TlGaTe2 (I4/mcm, tetragonal) | r2SCAN, of the electrons alone, at long wavelengths | birefringence 0.161 | refractive index 3.430
CuBe2GaS4 (I-42m, tetragonal) | HSE06 | calculated least direct gap 3.57 eV
CsNa2NbS4 (I-42m, tetragonal) | r2SCAN+rVV10 | volume 28.9 Å³ per atom
LiPt2Be (P-6m2, hexagonal) | a learned potential, on a structure that the potential relaxed and DFT didn't | volume by a learned potential, on a structure that it relaxed and DFT didn't 12.72 Å³ per atom | formation energy by a learned potential, on a structure that it relaxed and DFT didn't -0.526 eV per atom | energy above rivals by a learned potential, on a structure that it relaxed and DFT didn't 152 meV per atom
Fe2Al (I4/mmm, tetragonal) | r2SCAN | net magnetic moment 1.63 μB per atom
CsAgPdCl6 (F-43m, cubic) | r2SCAN | hole mass in the heaviest direction 0.587 mₑ | holes' distance to the next band at their edge 0.00 eV | greatest mass of either carrier in any direction 0.59 mₑ | greater of the two carriers' density-of-states masses 5.37 mₑ
tetragonal LiYO2 | PBEsol | net magnetic moment 0.00 μB per atom
KRhBi (P4/nmm, tetragonal) | r2SCAN | root-mean-square Fermi velocity 3.57 10⁵ m/s | ratio of the middle to the lowest plasma frequency 2.2
InCrO3 (Pnma, orthorhombic) | r2SCAN+U | holes' least distance to the next band, among the states near their edge 0.03 eV | hole mass in the lightest direction 2.70 mₑ | hole mass in the heaviest direction 5.20 mₑ | holes' distance to the next band at their edge 0.14 eV | distance from the electrons' edge to the other spin's 0.00 eV | distance from the holes' edge to the other spin's 0.00 eV
ThBeB5 (P4mm, tetragonal) | r2SCAN | volume 10.5 Å³ per atom
NaAlSiTe4 (I-4, tetragonal) | r2SCAN+rVV10 | density 4.25 g/cm³ | energy above competing phases 22 meV/atom | cohesive energy 3.30 eV/atom
Ca4Al4Si4H3 (P3m1, trigonal) | isotropic Eliashberg theory in PBEsol | superconducting temperature by isotropic Eliashberg theory 0.7 K
HgHfS3 (C2/m, monoclinic) | r2SCAN+rVV10 | net magnetic moment 0.00 μB per atom
Rb2HfI6 (P4/mnc, tetragonal) | r2SCAN+rVV10 | formation energy -1.39 eV per atom
Rb2Ni3S4 (Fmmm, orthorhombic) | r2SCAN+rVV10 with independent particles and HSE06's gap, where absorption reaches 1 per μm (remark: by direct transitions alone, 0.39 eV above the indirect gap) | photon energy at which absorption reaches 1 per μm 2.64 eV
LiMg2Ga (Fm-3m) | r2SCAN | resistivity at 300 K 26.3 μΩ cm